crystal  space group  theory  result
triclinic TlBaFe2Br8  P1  r2SCAN+U+rVV10  electron mass (along b) 9.9 m_e
Sr5InS6  C2/m  r2SCAN+rVV10  electron mass (at 8° from [101]) 6.1 m_e; electron mass (along b) 8.3 m_e; electron mass (at 8° from [10−1]) 8.5 m_e
C3H10Br3HgN  P21/c  r2SCAN+rVV10  electron mass (along b) 0.44 m_e; electron mass (at 16° from [101]) 0.85 m_e; electron mass (at 12° from [10−1]) 1.9 m_e
orthorhombic CaCu3O4  Cmmm  r²SCAN  electron mass (along a) 0.66 m_e; electron mass (along b) 1.1 m_e; electron mass (along c) 21 m_e
monoclinic NaAgAs2O6  C2/c  r²SCAN  electron mass (normal to the ab plane) 0.36 m_e; electron mass (along a) 0.52 m_e; electron mass (along b) 0.52 m_e
Rb2Li2ThSe4  C2/m  r2SCAN+rVV10  electron mass (along b) 0.56 m_e; electron mass (along c) 0.67 m_e
Ca2GaIrO6  P21/c  r²SCAN  electron mass (at 13° from the normal to the bc plane) 3.9 m_e; electron mass (at 13° from c) 9.8 m_e; electron mass (along b) 47 m_e
orthorhombic GdSI  Pmmn  r2SCAN+rVV10  electron mass (along a) 3.6 m_e; electron mass (along b) 5.4 m_e; electron mass (along c) 44 m_e
monoclinic C3H5F5N2O2V2  P2_1  r2SCAN+rVV10  electron mass (along [101]) 4.1 m_e
tetragonal LaBiV2O8  I-4m2  r²SCAN  electron mass (in the ab plane) 2.8 m_e; electron mass (along c) 1.1 m_e
triclinic SrHf7O15  P-1  r²SCAN  electron mass (at 6° from a) 12 m_e; electron mass (at 26° from [011]) 40 m_e
rhombohedral Cs2TlIn3F12  R-3m  r²SCAN  electron mass (in the ab plane) 1.0 m_e; electron mass (along c) 16 m_e
triclinic S2ICl  P-1  r2SCAN+rVV10  electron mass (at 12° from [110]) 1.1 m_e; electron mass (at 15° from the normal to the ab plane) 2.4 m_e; electron mass (at 23° from a) 11 m_e
monoclinic Sr4MoO6  C2/c  r2SCAN+U  electron mass (along b) 9.9 m_e; electron mass (at 18° from [10−1]) 27 m_e; electron mass (along [101]) 33 m_e
monoclinic Fr3GeS3  C2/m  r2SCAN+rVV10  electron mass (along b) 0.49 m_e; electron mass (at 9° from c) 0.61 m_e; electron mass (at 9° from the normal to the bc plane) 1.1 m_e
triclinic Ba2MgV2Si4O14  P1  r2SCAN+U  electron mass (along [1−10]) 13 m_e